DFT (PBE) gives a neutral Cd vacancy defect (next to 4 Te) in Cd$_3$SeTe$_2$ (I$\bar{4}$m2, no. 119) (supercell of 30 atoms) a M$_{tot}$ per cell of 0.006 μ_B and a largest local spin magnetic moment μ$_{spin}$ of 0.000 μ_B.